Simulation summary

cubic Y2O3 (Ia-3, #206), H_i–O_i, charge +1, C1 symmetry, local vibrational mode: the 3rd highest of 4, mainly a stretch of O-O | DFT-r2SCAN (remark: its lab check passed, but had no case like this; the structure may be metastable in r2SCAN) | ω_harm: 915 cm-1 | ω_harm (¹⁶O→¹⁸O at defect O): 893 cm-1 | harmonic wavenumber after ¹⁶O → ¹⁸O isotope substitution at an O site 1.48 Å from the defect O atom: 886 cm-1
a-SiO2 with 4.1 surface OH sites per nm², band of the Si-O stretch of OH bonded to Si (mixed with the bend of OH bonded to Si; motion of the slab's own bonds; the higher in wavenumber of 2 such; one mode per cell) at the reacting site before the step O-H* + Hf(NEtMe)4 → O-Hf(NEtMe)3* + HNEtMe, simulation cell of 1.5 nm² | r²SCAN+rVV10 (remark: such values missed their lab check in r2SCAN+rVV10; one small patch, and a learned potential made the glass) | harmonic vibrational wavenumber ν̃: 1063 cm-1
a-InGaZnO4 with 6.9 surface OH sites per nm², band of the Ga-O stretch of O bonded to Ga and W (one mode per cell) at the reacting site after the step O-H* + WF6 → O-WF5* + HF, simulation cell of 1.2 nm² | r²SCAN+rVV10 (remark: such values missed their lab check in r2SCAN+rVV10; one small patch, and a learned potential made the glass; the product may have lower forms; less sure, as it couples to atoms that were held) | harmonic vibrational wavenumber ν̃: 457 cm-1
clean 2×1-reconstructed Ge(001) surface, band of the antisymmetric deformation of CH3 bonded to Si (2 modes per cell) at the reacting site after the step SiH3CH3(g) → SiH2CH3* + H* (at the two atoms of one dimer (bare Ge and bare Ge)), simulation cell of 2.6 nm² | r²SCAN+rVV10 (remark: the product may have lower forms) | intensity-weighted average harmonic wavenumber: 1438 cm-1 | harmonic frequency with H replaced by D: 1038 cm-1
bare Ir(111), band of the Ir-O stretch of O bonded to Ir and Mo (one mode per cell) at the reacting site after the step MoO2Cl* → MoO2* + Cl* (earlier: MoO2Cl2 dissociates at its bond to Cl), 1.0 nm² cell | r²SCAN+rVV10 (remark: such values missed their lab check in r2SCAN+rVV10; the product may have lower forms) | harmonic vibrational wavenumber ν̃: 372 cm-1
zinc-blende InP (F-43m, #216), Be_In–N_P, charge +2, Cs symmetry, local vibrational mode: the highest of 9 found about its light atoms, shared by the defect's Be and N | PBEsol at r²SCAN's lattice | harmonic frequency calculated in the 64-atom host supercell with one k-point: 1150 cm-1
(10-10) face of beta-Si3N4 carrying 4.5 NH2 sites and 4.5 NH sites per nm², band of the symmetric N-H stretch of hydrogen-bonded NH2 bonded to Si (4 modes per cell) at the reacting site before the step N-H* + Hf(NMe2)4 → N-Hf(NMe2)3* + HNMe2, simulation cell of 1.3 nm² | rev-vdW-DF2 (remark: such values missed their lab check in r2SCAN+rVV10) | intensity-weighted average harmonic wavenumber: 3304 cm-1
Mo(110) with no preadsorbed species, band of the bend of CH bonded to two C and Ru (mixed with the C-C stretch of CH bonded to two C and Ru; the 4th highest in wavenumber of 6 such; 2 modes per cell) at the reacting site after the step RuCp2 → Ru(C5H5)* + C5H5*, simulation cell of 1.1 nm² | DFT-PBEsol (remark: such values missed their lab check in r2SCAN+rVV10; the product may have lower forms) | intensity-weighted average harmonic wavenumber: 991 cm-1
wurtzite GaN (P63mc), Al on Ga's site next to a vacancy of Ga, charge -3, C1 symmetry, further mode above the host's phonon bands: the 2nd highest of 3, largest on an N with 3 Ga as neighbours | DFT-r2SCAN | ω_harm: 792 cm-1
hafnon (HfSiO4), Al_Si–V_O, charge 0, Cs symmetry, local vibrational mode: the highest of 2, in a phonon gap | DFT-r2SCAN (remark: its lab check passed, but had no case like this) | ω_harm: 835 cm-1
monoclinic HfO2 (P21/c), Ba on Hf's site next to S on O's site, charge +4, at a 3-fold site of O, C1 symmetry, local vibrational mode: the 2nd highest of 3, mainly a stretch of O-S | DFT-r2SCAN (remark: its lab check passed, but had no case like this) | ω_harm: 931 cm-1 | harmonic vibrational wavenumber after ³²S → ³⁴S isotopic substitution at the S atom of the defect: 921 cm-1 | ¹⁸O-labelled mode wavenumber in the harmonic approximation (label replacing one ¹⁶O at 1.54 Å from the S of the defect): 900 cm-1
4H-SiC (P63mc, #186), Ga_Si–Si_C, 4H polytype, charge 0, Cs symmetry, local vibrational mode: the 2nd highest of 2, in a phonon gap | RPBE at r²SCAN's lattice (remark: its lab check passed, but had no case like this) | ω_harm: 649 cm-1